fluorine substituting for oxygen in amorphous indium gallium oxide with In:Ga = 1:1, at the oxygen site bound to gallium at 1.84 and 1.86 Å and to indium at 2.08 Å before defect formation by HSE06 (remark: a learned potential made the glass; not checked against measurements; one site in one model) => reaction energy for filling the oxygen vacancy with ½F2 (charge state 0 → +1, Fermi level at the CBM, negative if favorable) -4.44 eV, reaction energy for filling the oxygen vacancy with ½F2 (charge state +2 → +1, Fermi level at the CBM, negative if favorable) -3.66 eV
amorphous InGaZnO_x (In/Ga/Zn molar ratio 1/3/6), Ga atom (bonded to 4 O; 3.71 Å from the defect) at an O vacancy holding two H (charge 0; as two H on metals; the missing O was bonded to 1 Ga and 3 Zn; nearest metals Ga at 1.9 Å, Zn at 2.0 Å, Zn at 2.0 Å, Zn at 2.3 Å and Ga at 3.4 Å) by HSE06 on r2SCAN geometries (remark: such values missed their lab check; a learned potential made the glass) => ⁷¹Ga quadrupole coupling constant (C_Q) 25.4 MHz